{"formula": "AlAuV4C2", "sg": "P-6m2", "xc": "HSE06", "DOS within ~0.2 eV of EF [states/eV per atom]": 0.351, "G_VRH [GPa]": 120.0, "Hill Young's modulus EH [GPa]": 300.9, "elastic modulus C11 [GPa]": 378.2, "elastic modulus C12 [GPa]": 95.01, "elastic modulus C13 [GPa]": 135.9}
{"formula": "PtFeMnTi", "sg": "Pmmm", "case": "+2.4% uniaxial strain along [001]", "xc": "MVS", "remark": "doubtful", "DOS within ~0.2 eV of EF [states/eV per atom]": 0.529, "avg. Fermi velocity vF [10⁵ m/s]": 2.962, "spin polarisation in the vicinity of the Fermi level [%]": -73.65, "maximum spin magnetic moment on a single atom [Bohr magnetons]": 3.487}
{"formula": "YbScRh2Te2", "sg": "P-4m2", "case": "-1% biaxial strain in the (001) plane", "xc": "HSE06", "DOS within ~0.2 eV of EF [states/eV per atom]": 0.366}
{"formula": "Sn3S5Te", "sg": "P3m1", "xc": "optB88-vdW", "DOS within ~0.2 eV of EF [states/eV per atom]": 0.183}
{"formula": "Ni3VSe4", "sg": "P-42m", "case": "+2% biaxial strain in the (001) plane", "xc": "r2SCAN", "DOS within ~0.2 eV of EF [states/eV per atom]": 1.039, "elastic strain energy [meV atom⁻¹]": 3.578, "mean biaxial stress (tension positive) [GPa]": 1.456}
{"formula": "CuBa2Cl6", "sg": "I4/mmm", "xc": "r2SCAN", "DOS within ~0.2 eV of EF [states/eV per atom]": 0.328}
{"formula": "Pb2Co2Ba", "sg": "I4/mmm", "xc": "LDA", "DOS within ~0.2 eV of EF [states/eV per atom]": 0.785, "spin polarisation in the vicinity of the Fermi level [%]": 5.96, "maximum spin magnetic moment on a single atom [Bohr magnetons]": 0.510}
{"formula": "PtNiCo2Hf4", "sg": "Pm", "case": "at 20 GPa", "xc": "HSE06", "DOS within ~0.2 eV of EF [states/eV per atom]": 0.438}